Computed values

Formula & Symmetry & Functional & Average volume per atom [A^3/atom] \\
\hline
Ga3 Rh4 Ru2 V3 & No. 164 & DFT (r2SCAN) & 13.5 \\
O6 Pa1 Ra2 Y1 & No. 12 & DFT (r2SCAN) & 17.3 \\
As2 Cr1 V1 & No. 31 & DFT-PBEsol & 14.2 \\
Co1 H8 Ti2 & No. 139 & DFT (r2SCAN) & 5.7 \\